Calculated properties

[DFT-r2SCAN] Mo1 Nb3 Ru2 (space group Cmmm), (001) biaxial strain, ε = +0.75%: softest optical mode frequency at q = 0 (negative if unstable) = 115.6 1/cm
[DFT-PBEsol] S2 Sn1 Te2 Ti1 (space group C2): softest optical mode frequency at q = 0 (negative if unstable) = 20.10 1/cm
[DFT-PBEsol] Ba1 Lu1 Te2 (space group P4/mmm): softest optical mode frequency at q = 0 (negative if unstable) = 39.71 1/cm
[DFT-r2SCAN] Be1 Te3 Zn2 (space group Cmc2_1): softest optical mode frequency at q = 0 (negative if unstable) = 49.46 1/cm
[DFT-PBEsol] Au1 V1 (space group Pmma), constrained to the VPt lattice: softest optical mode frequency at q = 0 (negative if unstable) = 92.47 1/cm
[SevenNet-l3i5 (machine-learned potential)] Al1 Nb1 Zr1 (space group P6_3/mmc): softest optical mode frequency at q = 0 (negative if unstable) = -39.76 1/cm
[DFT-PBEsol] S2 Se2 Sn5 Te1 (space group R3m), (10-10) biaxial strain, ε_∥ = +2.4%, ε_⊥ = 0: softest optical mode frequency at q = 0 (negative if unstable) = -56.68 1/cm
[DFT-r2SCAN] Cs1 Na1 O2 Zn1 (space group C2/c): softest optical mode frequency at q = 0 (negative if unstable) = 56.58 1/cm
[DFT-PBEsol] Ce2 N2 Se1 (space group P-3m1), (0001) biaxial strain, ε = -2%: softest optical mode frequency at q = 0 (negative if unstable) = 122.0 1/cm
[MACE-MPA-0 (machine-learned potential)] C2 N1 Ta1 Ti2 (space group P3m1): softest optical mode frequency at q = 0 (negative if unstable) = 111.0 1/cm
[DFT-PBEsol] Al3 As2 Ga1 P2 (space group Amm2), under 2 GPa pressure: softest optical mode frequency at q = 0 (negative if unstable) = 69.34 1/cm, lattice thermal conductivity (κ_xx + κ_yy + κ_zz)/3 at 300 K = 35.17 W/(m K), direction-averaged lattice contribution to the thermal conductivity at 300 K with every element isotopically pure = 35.72 W/(m K)
[HISS+SOC] Sb1 Sc1 Se1 (space group P4/nmm): softest optical mode frequency at q = 0 (negative if unstable) = 48.61 1/cm